Calculations on In8Te3Se3S2 (P3m1) (+4.5% shear strain between [1-100] and [0001]) with DFT-HSE06 yield a calculated smallest valence-to-conduction band gap at the same k-point of 0.688 eV.

With rigid-ion Morse (force field), we obtain for tetragonal BaTiO₃ (P4mm) (ε_biax = -1.5% in the (100) plane) (remark: doubtful) a lowest ω_opt(Γ) (< 0 if imaginary) of 194.4 cm^-1.

Calculations on ilmenite-type MnSnO3 (R-3) with mBJ yield a calculated smallest valence-to-conduction band gap at the same k-point of 1.664 eV.

Calculations on monoclinic FeCoSn₂ (P2₁) with SevenNet-l3i5 (machine-learned potential) yield a Hill shear modulus of 34.85 GPa, a VRH Young's modulus of 96.76 GPa, an isotropic Poisson ratio (VRH) of 0.388, a polycrystalline longitudinal elastic wave velocity vl of 4.604 km s⁻¹, a transverse elastic wave velocity in the polycrystal of 1.967 km s⁻¹ and a Debye characteristic temperature from elastic data of 261.4 K.

With DFT-r2SCAN, we obtain for monoclinic InGaAlAs₃ (Cm) an average electron effective mass of 0.07 m0.

Calculations on GdTi3F15 (R3m) with PBE+U yield a mean atomic volume of 13.5 Å³/atom.

With DFT-r2SCAN, we obtain for SrRuO3 (Imma) (+1.5% biaxial strain in the (001) plane) a calculated energy gap of 0.00 eV. In experiments on unstrained SrRuO3 (Pnma), the band gap is 0 eV (a metal, no gap).

Calculations on ThO2 (Fm-3m) (+2% biaxial strain in the (001) plane) with DFT-PBEsol yield a lowest ω_opt(Γ) (< 0 if imaginary) of 258.1 cm^-1, a relative permittivity εr (electronic contribution, averaged over directions) of 4.869, a mean long-wavelength refractive index of 2.207 and a linear birefringence (e-ray index minus o-ray index) of -0.036. In the lab, unstrained ThO2 (Fm-3m) shows an electronic permittivity of 4.3 (square of refractive index above lattice frequencies). In the lab, unstrained ThO2 (thorianite, Fm-3m) shows a refractive index of 2.2 (at 589 nm).

Calculations on trigonal ordered InTe₀.₂₅Se₀.₂₅S₀.₅ (P3m1) with DFT (LDA) (remark: without LO-TO splitting) yield a highest-frequency Γ mode without LO–TO splitting of 263 cm^-1.

With DFT-PBEsol, we obtain for orthorhombic YSc₃AlInN₆ (Pmm2) (uniaxial strain ε = -0.8% along [100]) a calculated energy gap of 0.69 eV.

Calculations on alpha-cristobalite-like CO₂ (ε_biax = -2.4% in the (001) plane) with DFT-PBEsol yield a lowest ω_opt(Γ) (< 0 if imaginary) of 177.1 cm^-1, a relative permittivity εr (electronic contribution, averaged over directions) of 3.330, a mean long-wavelength refractive index of 1.825 and a linear birefringence (e-ray index minus o-ray index) of 0.031. Experiment gives unstrained CO2 (solid, Pa-3) a refractive index of 1.41 (at 589 nm).

Calculations on wurtzite AlAs (P63mc) (on the lattice of GaAs) with DFT-PBE yield a lowest ω_opt(Γ) (< 0 if imaginary) of 71.65 cm^-1.

With DFT-PBEsol, we obtain for C15 Be₂Ti (pressurized to 9 GPa) a mean atomic volume of 10.2 Å³/atom.

Calculations on monoclinic NbPtTe₄ (P2/m) with DFT (LDA) (remark: doubtful: it includes the strain energy of another functional's geometry) yield a formation energy from the elements of -0.26 eV/atom.

Calculations on HfSiC2 (P63mc) with DFT-PBE yield a ρ of 7.224 g cm⁻³, an average nearest-neighbour interatomic distance of 1.976 angstrom, a unit cell dimension a of 3.308 angstrom and an avg. NN distance at the Hf site (4 neighbors) of 2.137 angstrom.

With DFT (LDA), we obtain for Föppl-structure LiO (uniaxial strain ε = +1% along [112̄0]) an average electron effective mass of 0.93 m0.